| Crystal | Theory | ΔEf [eV/atom] | observed |
|---|---|---|---|
| cubic zirconium nitride | MACE-MPA-0 (machine-learned potential) | -1.74 | formation enthalpy -87 kcal/mol (298 K) |